Calculated properties

| Formula | Symmetry | Case | Method | Remark | Result |
|---|---|---|---|---|---|
| wurtzite InN | P63mc | lanthanum-for-indium substitution | r²SCAN | - | La–N nearest-neighbour bond length for charge 0 2.35 Å; La off-site displacement, q = 0 0.03 Å |
| β-Si3N4 | - | lanthanum-for-silicon substitution | r²SCAN | this charge state isn't settled | La–N nearest-neighbour bond length for charge +2 2.31 Å; La off-site displacement, q = +2 2.30 Å; La–N nearest-neighbour bond length for charge +1 2.31 Å; La off-site displacement, q = +1 2.21 Å; La–N nearest-neighbour bond length for charge -2 2.33 Å; La off-site displacement, q = -2 2.23 Å |
| YAl3N4 | Cm | lanthanum-for-aluminum substitution, atomically ordered alloy, substitution at the 2a Wyckoff site, 4 neighbouring N atoms, average site–N distance 1.96 Å | r²SCAN | this charge state isn't settled | La–N nearest-neighbour bond length for charge +1 2.30 Å; La off-site displacement, q = +1 0.09 Å |
| h-BN | P63/mmc | lanthanum-for-boron substitution | r²SCAN+rVV10 | this charge state isn't settled | La–N nearest-neighbour bond length for charge +2 2.35 Å; La off-site displacement, q = +2 1.39 Å; La–N nearest-neighbour bond length for charge -2 2.30 Å; La off-site displacement, q = -2 1.28 Å |